Computed values

CuInSeS (R3m) | r²SCAN | average Bader volume per Cu atom: 15.1 Å³ | average Bader volume per In atom: 20.5 Å³ | average Bader volume per Se atom: 29.0 Å³ | average Bader volume per S atom: 27.4 Å³